We ran r²SCAN+rVV10 on amorphous Si84B16 oxide (remark: a learned potential made the glass) and found that its harmonic heat capacity (500 K) is 0.997 J/(g K) and its harmonic heat capacity (600 K) is 1.07 J/(g K).

When Cu0.64La0.23Al0.13 glass is calculated with r2SCAN meta-GGA (remark: a learned potential made the glass), the harmonic heat capacity (100 K) is 0.235 J/(g K), the harmonic heat capacity (150 K) is 0.278 J/(g K), the harmonic heat capacity (200 K) is 0.297 J/(g K), the harmonic heat capacity (250 K) is 0.307 J/(g K), the harmonic heat capacity (300 K) is 0.313 J/(g K) and the harmonic heat capacity (400 K) is 0.319 J/(g K).

We ran r²SCAN+rVV10 on amorphous Hf91La9 oxide (remark: a learned potential made the glass) and found that its harmonic heat capacity (500 K) is 0.321 J/(g K) and its harmonic heat capacity (600 K) is 0.331 J/(g K).

We ran r²SCAN+rVV10 on Ti0.55Bi0.45O1.78 glass (remark: a learned potential made the glass) and found that its harmonic heat capacity (100 K) is 0.163 J/(g K), its harmonic heat capacity (150 K) is 0.236 J/(g K), its harmonic heat capacity (200 K) is 0.292 J/(g K), its harmonic heat capacity (250 K) is 0.333 J/(g K), its harmonic heat capacity (300 K) is 0.362 J/(g K) and its harmonic heat capacity (400 K) is 0.399 J/(g K).

We ran r²SCAN+rVV10 on amorphous Ta80Y14Zr6 oxide (remark: a learned potential made the glass) and found that its harmonic heat capacity (100 K) is 0.134 J/(g K), its harmonic heat capacity (150 K) is 0.196 J/(g K), its harmonic heat capacity (200 K) is 0.244 J/(g K), its harmonic heat capacity (250 K) is 0.281 J/(g K), its harmonic heat capacity (300 K) is 0.308 J/(g K) and its harmonic heat capacity (400 K) is 0.345 J/(g K).

We ran r²SCAN+rVV10 on Hf0.74Sc0.26O1.87 glass (remark: a learned potential made the glass) and found that its harmonic heat capacity (500 K) is 0.368 J/(g K) and its harmonic heat capacity (600 K) is 0.380 J/(g K).

We ran r²SCAN+rVV10 on amorphous Si53Al47 oxynitride with 37% N (remark: a learned potential made the glass) and found that its harmonic heat capacity (100 K) is 0.208 J/(g K), its harmonic heat capacity (150 K) is 0.371 J/(g K), its harmonic heat capacity (200 K) is 0.516 J/(g K), its harmonic heat capacity (250 K) is 0.639 J/(g K), its harmonic heat capacity (300 K) is 0.740 J/(g K) and its harmonic heat capacity (400 K) is 0.889 J/(g K).

When As0.49Te0.4Se0.11 glass is calculated with r²SCAN+rVV10 (remark: a learned potential made the glass), the harmonic heat capacity (100 K) is 0.195 J/(g K), the harmonic heat capacity (150 K) is 0.225 J/(g K), the harmonic heat capacity (200 K) is 0.238 J/(g K), the harmonic heat capacity (250 K) is 0.245 J/(g K), the harmonic heat capacity (300 K) is 0.249 J/(g K) and the harmonic heat capacity (400 K) is 0.253 J/(g K).